First-principles data

Q: What does mBEEF give for In2Zn3Ge3N8 (Cmm2)?
A: The D(E) averaged from about 0.4 eV below to about 0.4 eV above EF is 0.073 states/eV per atom.

Q: What does HISS give for the VInCsCl6(11-20) surface (P312) (6.5-Å-thick slab) (remark: not the ground state)?
A: The total magnetic moment per atom is 0.33 Bohr magnetons per atom.

Q: What does r²SCAN give for a neutral Cu vacancy in TaIr2Cu (P4/mmm) (32-atom cell, from the pure elements)?
A: The energy of formation is 1.66 eV.

Task: estimate the r2SCAN+D3(BJ) result for 2H-SnS2 (P-3m1).
Answer: cell length a 3.658 Å and c-axis length 5.942 Å
Experiment gives it a = 3.639, c = 5.884 Å (CdI2 type).

Task: estimate the vdW-DF2 result for the Al4Ni2RhIr(11-20) surface (R-3m) (8.3-Å-thick slab).
Answer: WF 5.03 eV

Q: What does GGA-PBEsol give for the alpha-ReCsO4(001) surface (I41/amd) (11.0-Å-thick slab)?
A: The calculated energy band gap is 4.06 eV.

Task: estimate the r2SCAN+D3(BJ)-ATM result for the v_{B}^{0} defect (site 2 of 6) in Na3B20 (Cmmm) (46-atom host supercell, B-rich regime).
Answer: energy of formation 3.89 eV

Task: estimate the DFT-LDA result for the v_{Zr}^{0} defect in Zr2Hf2C3 (P-1) (28-atom supercell, referenced to the pure elements) (remark: doubtful: it includes the strain energy of another functional's geometry).
Answer: energy of formation 6.23 eV

Q: What does GGA-PBEsol give for the AlScY2O6(11-20) surface (R-3) (10.9-Å-thick slab)?
A: The EA is 2.27 eV.

Task: estimate the HSE result for the Pb_{Al} defect (12-fold site) in Al3Co3Ti2 (P4mm) (1/12 substitution).
Answer: D(E) averaged from about 0.4 eV below to about 0.4 eV above EF 0.393 states/eV per atom

Q: What does r²SCAN give for In3AlGe4O14 (R-3m) (remark: doubtful: the cell and its end members may not have kept one structure)?
A: The ΔH_mix relative to In2Ge2O7 (Fd-3m) and Al2Ge2O7 (Fd-3m) is -6.541 meV/atom.

Q: What does r²SCAN give for the Sn_{Ti} defect (site 1 of 2) in NbTi2HfN4 (P4mm) (1/8 substitution) (remark: doubtful: it includes the strain energy of another functional's geometry)?
A: The substitution energy E_sub is 6.78 eV.

Task: estimate the PBEsol+DMFT result for the v_{Co}^{0} defect (9-fold site) in Co2NbTe3 (P21/m) (periodic cell with 24 atoms).
Answer: largest screened d-shell local moment in the paramagnetic phase 0.938 μ_B and max. instantaneous d moment 1.756 μ_B

Task: estimate the r²SCAN result for the Ga4InAs4Sb(100) surface (Imm2) (4.1-Å-thick slab).
Answer: ionization energy 5.11 eV

Q: What does AM05 give for the Ca4Sr2Ba(11-20) surface (P3m1) (8.0-Å-thick slab)?
A: The WF is 1.06 eV.

Q: What does Stillinger-Weber (force field) give for Hg2Cd2ZnSe2Te3 (Cm)?
A: The V/N is 30.3 Å3/atom.

Q: What does r²SCAN give for the Ni7Fe5(100) surface (C2/m) (5.3-Å-thick slab)?
A: The WF is 4.60 eV.

Task: estimate the GGA-PBEsol result for a (010) film of Ag2PdF4 (about 9 Å thick (on the ordered crystal's own axes)).
Answer: cell length a 4.016 Å, b 5.654 Å, ⟨dNN⟩ 2.067 Å and z_max − z_min of the atomic positions 8.085 Å

Q: What does r²SCAN give for the O_{B} defect in AlB2-type TaB2 (P6/mmm) (1/16 substitution)?
A: The cell length a is 3.123 Å, the c-axis length is 3.348 Å, the mean distance between the dopant and its 3 nearest neighbours is 1.853 Å and the per-atom volume change ΔV/V0 is 2.913 %.

Task: estimate the HSE result for the Li_{V} defect in zircon-type VBiO4 (dopant: Li, 12.5%).
Answer: cell length a 7.293 Å, c-axis length 6.471 Å, mean distance between the dopant and its 4 nearest neighbours 1.951 Å and per-atom volume change ΔV/V0 0.435 %

Task: estimate the r2SCAN+rVV10 result for a neutral O vacancy (4-fold site) in BaMnS2O8 (P321) (36-atom cell).
Answer: total spin moment per cell 15 μ_B and maximum local spin moment 4.401 μ_B

Task: estimate the r²SCAN result for the v_{Ti}^{0} defect in Zn4TiZr5 (P4/mmm) (periodic cell with 40 atoms) (remark: doubtful: the result may have an error that comes from the set-up or the analysis).
Answer: avg. 1NN radial relaxation around the defect (+ outward, − inward) -0.074 Å

Task: estimate the GGA-PBEsol result for the Pt_{Sn}^{0} defect in SnAgPt6 (P4/mmm) (periodic cell with 32 atoms).
Answer: D(E) averaged from about 0.4 eV below to about 0.4 eV above EF 0.906 states/eV per atom

Task: estimate the PBEsol+D3(BJ) result for the (010) face of lithium azide (LiN3) (C2/m) (8.2-Å-thick slab).
Answer: ionization energy 5.70 eV

Q: What does DFT-LDA give for the CaP4(010) surface (P21/c) (10.3-Å-thick slab)?
A: The EA is 3.84 eV.

Task: estimate the r²SCAN result for Ru3As2 (P-3m1).
Answer: D(E) averaged from about 0.4 eV below to about 0.4 eV above EF 0.642 states/eV per atom

Q: What does r²SCAN give for the v_{O}^{0} defect in Cu2LuO4 (I41/a) (28-atom supercell, referenced to the pure elements)?
A: The energy of formation is 2.36 eV.

Q: What does r²SCAN give for the Cd_{Li} defect in CaLiSb (Pnma) (1/8 substitution) (remark: doubtful)?
A: The total spin moment per cell is 0.469 μ_B and the maximum local spin moment is 0.040 μ_B.

Q: What does r²SCAN give for the Br_{Cl} defect (4-fold site) in RbCl3 (R-3m) (1/24 substitution)?
A: The cell length a is 5.404 Å, the c-axis length is 21.05 Å, the average distance from the dopant site to its nearest neighbor is 2.374 Å and the per-atom volume change ΔV/V0 is 0.939 %.

Q: What does HSE give for the Al3TaTi2(010) surface (Cmmm) (17.8-Å-thick slab)?
A: The WF is 4.01 eV.

Q: What does TPSSh give for the Sc_{Y}^{0} defect (site 1 of 3) in InSc4Y3N8 (Cm) (periodic cell with 32 atoms)?
A: The calculated largest energy gap near the Fermi level is 1.149 eV and the calculated energy of the lowest unoccupied state relative to the highest occupied state is 1.149 eV.

Q: What does GGA-PBEsol give for GaGe2Sb (I-42d)?
A: The bulk modulus B0 is 56 GPa.